DFT results

Ni(Me-amd)2 adsorbed on Al/Ni-terminated NiAl(110) precovered with 21.9 Ni per nm² (1.64 nm² cell, Me-amd: N,N'-dimethylacetamidinate) was studied in rev-vdW-DF2 (remark: the surface itself rearranges; the program warned about an electronic state), where its nearest surface Ni distance from adsorbate N equals 1.89 Å, its nearest surface Ni distance from adsorbate C equals 2.02 Å, its longest Ni-N bond length in the adsorbate equals 1.95 Å, its longest C-N bond length in the adsorbate equals 1.47 Å and its intra-adsorbate C–C bond length equals 1.49 Å.

Within vdW-DF2, HNMe2-adsorbed clean Ni(111) slab (undissociated, 1.20 molecules/nm²) is found to have a minimum N-Ni distance between adsorbate N and surface Ni of 2.15 Å.

Within r2SCAN+rVV10, Hf(NEtMe)4 adsorbed on bare NiSi(010), in the setting Pnma, whose b is the shortest axis (coverage 0.44 per nm², intact) (remark: the thin slab distorts; the surface is metastable, as it has a lower form) is found to have a minimum N-Ni distance between adsorbate N and surface Ni of 2.06 Å, a minimum N-Si distance between adsorbate N and surface Si of 1.93 Å, a largest Hf-N bond length change upon adsorption of 0.237 Å, a largest C-N bond length change upon adsorption of 0.050 Å and a largest C-H bond length change upon adsorption of -0.017 Å.